At the r²SCAN+rVV10 level, BeS(110) with a SmRh(110) overlayer shows a shortest nearest-neighbor distance across the interface of 2.46 Å and an interface dipole potential of -0.60 eV.

At the r²SCAN+rVV10 level, ZnSiN2(010) with a NbRh3(110) overlayer shows a shortest nearest-neighbor distance across the interface of 2.03 Å and an interface dipole potential of -0.95 eV.

At the r²SCAN+rVV10 level, MgWO4(010) with a Hf(10-10) overlayer shows a shortest nearest-neighbor distance across the interface of 2.07 Å and an interface dipole potential of 0.32 eV.

At the r²SCAN+rVV10 level, Pnma Ir3Si4(100) on Pbcm TlF(001) shows a shortest nearest-neighbor distance across the interface of 1.64 Å and an interface dipole potential of 1.24 eV.

At the r²SCAN+rVV10 level, Fd-3m TiW(110) [bcc (110)] on R-3m KErTe2(10-14) shows a shortest nearest-neighbor distance across the interface of 2.80 Å and an interface dipole potential of 1.58 eV.

According to r²SCAN+rVV10, PdS2(001) with a LiTl(100) overlayer has a shortest nearest-neighbor distance across the interface of 2.33 Å and an interface dipole potential of -1.99 eV.

According to r²SCAN+rVV10, Immm V3B4(001) on P-3m1 Hf2N2S(0001) has a shortest nearest-neighbor distance across the interface of 1.94 Å and an interface dipole potential of -0.50 eV.

At the r²SCAN+rVV10 level, AlF3(01-12) with a TiRu(100) overlayer shows a shortest nearest-neighbor distance across the interface of 2.01 Å and an interface dipole potential of -2.12 eV.

According to r²SCAN+rVV10, Na2S(111) with a CuAu3(110) overlayer has a shortest nearest-neighbor distance across the interface of 2.42 Å and an interface dipole potential of 2.59 eV.

At the r²SCAN+rVV10 level, I4/mmm MoSi2(001) on I-4 Cu2ZnSnSe4(100) shows a shortest nearest-neighbor distance across the interface of 2.30 Å and an interface dipole potential of -0.05 eV.

At the r²SCAN+rVV10 level, Hg2GeSe4(001) with a Sr2Nb5O9(001) overlayer shows a shortest nearest-neighbor distance across the interface of 3.03 Å and an interface dipole potential of -2.47 eV.

According to r²SCAN+rVV10, P-3m1 Sb2Te(0001) on I-42d CuPN2(100) has a shortest nearest-neighbor distance across the interface of 2.14 Å and an interface dipole potential of -0.71 eV.

According to r²SCAN+rVV10, Gd3BiO3(100) with a FePd(001) overlayer has a shortest nearest-neighbor distance across the interface of 2.24 Å and an interface dipole potential of 1.82 eV.

According to r²SCAN+rVV10, BaWO4(001) with a NiSi2(110) overlayer has a shortest nearest-neighbor distance across the interface of 1.66 Å and an interface dipole potential of 1.26 eV.

At the r²SCAN+rVV10 level, Pm-3m RuAl(111) on I4/mcm TlInTe2(100) shows a shortest nearest-neighbor distance across the interface of 2.56 Å and an interface dipole potential of -0.44 eV.

According to r²SCAN+rVV10, CaTe(100) with a ZrN(100) overlayer has a shortest nearest-neighbor distance across the interface of 3.21 Å and an interface dipole potential of -0.60 eV.